DFT results

At the r2SCAN+rVV10 level, WF₃ (space group C2/m) shows a smallest first-neighbour distance of tungsten of 2.052 Å and a distance from W to its farthest first-shell neighbor of 2.055 Å.